Task: estimate the r2SCAN+rVV10 result for In5AgS8 [R-3m].
Answer: shear modulus 23 GPa and Young's modulus 63 GPa